First-principles data

1. AgBi(CO3)2 (space group C2/c): r²SCAN shifted to the HSE06 gap with spin–orbit coupling refractive index nb at 589 nm 1.85, principal refractive index at 589 nm (axis inclined 9° to c) 1.96, principal refractive index at 589 nm (axis close to the bc-plane normal) 2.04
2. KTl2InBr4 (space group P2/m): r²SCAN+rVV10 shifted to the HSE06 gap index of refraction at 589 nm along a principal axis tilted 34° from a 2.28, refractive index nb at 589 nm 2.28, principal refractive index at 589 nm (axis inclined 53° to c) 2.29